| Formula | Symmetry | Functional | Density [g/cm³] | Mean distance to the nearest neighbour [Å] | Lattice constant a [Å] | Mean distance from the Hf site to its 4 nearest neighbours [Å] |
|---|---|---|---|---|---|---|
| Hf2Ni | Fm-3m, No. 225 | GGA-PBEsol | 11.99 | 2.654 | 6.129 | 2.654 |